First-principles data

ordered Sn$_{0.5}$Si$_{0.5}$S$_{0.25}$Se$_{1.75}$ (space group No. 1); DFT-PBEsol (remark: doubtful); directional harmonic mean hole mass ⟨1/m$_h$*⟩⁻¹ 0.705 m0
Rb2SnBr3I3 (space group Fmm2); DFT-PBE (remark: doubtful: it includes the strain energy of another functional's geometry); enthalpy of formation -1.13 eV per atom
GaV$_3$ (010) (space group No. 65), thickness t = 8.3 Å; PW91; WF 4.21 eV
Nb3CN2 (space group P-6m2), neutral N vacancy, 24-atom cell; DFT-r2SCAN; density of states N(E) averaged over approximately E$_F$ ± 0.4 eV 0.349 states/eV per atom